compound; space group; functional; result; experiment
ZrNb4C4; I4/m, no. 87; DFT (r2SCAN); "ρ 7.34 g/cm3; energy relative to the most stable decomposition products 41 meV atom⁻¹; E_coh per atom 7.60 eV atom⁻¹; density of states at the Fermi energy 0.46 per eV per atom"; -
Ni2PdSi4; C2/m, no. 12; DFT (r2SCAN); "ρ 5.94 g/cm3; energy relative to the most stable decomposition products 74 meV atom⁻¹; E_coh per atom 4.95 eV atom⁻¹; density of states at the Fermi energy 0.27 per eV per atom"; -
olivine-type Mn2SiS4; -; DFT (r2SCAN); "ρ 3.21 g/cm3; energy relative to the most stable decomposition products -6 meV atom⁻¹; E_coh per atom 4.24 eV atom⁻¹"; Mn2SiS4 (phase not stated): density = 3.11 g/cm³ (orthorhombic)
KNaGdNbO5; P4/nmm, no. 129; DFT (r2SCAN); "ρ 4.95 g/cm3; energy relative to the most stable decomposition products -7 meV atom⁻¹; E_coh per atom 5.86 eV atom⁻¹"; -
CuInSnS4; Imma; DFT (r2SCAN); "ρ 4.85 g/cm3; energy relative to the most stable decomposition products -17 meV atom⁻¹; E_coh per atom 3.65 eV atom⁻¹"; CuInSnS4 (cubic, Fd-3m): density = 4.906 g/cm³ (calculated from X-ray cell)
Sb3Se2; C2/m, no. 12; r2SCAN+rVV10; "ρ 6.22 g/cm3; energy relative to the most stable decomposition products 64 meV atom⁻¹; E_coh per atom 2.89 eV atom⁻¹; density of states at the Fermi energy 0.34 per eV per atom"; -
Mn3Cr(PO4)4; Pm, no. 6; r2SCAN+U; "ρ 3.67 g/cm3; energy relative to the most stable decomposition products 23 meV atom⁻¹"; -
SrMg2N2; P-3m1, no. 164; optB86b-vdW; "ρ 3.79 g/cm3; energy relative to the most stable decomposition products -44 meV atom⁻¹"; -